compound & symmetry & theory & mean distance d$_{avg}$ of the 6 nearest atoms from the Nb site [Å] \\
\hline
HfZrNb$_2$O$_8$ & P2, No. 3 & DFT-r2SCAN & 2.056 \\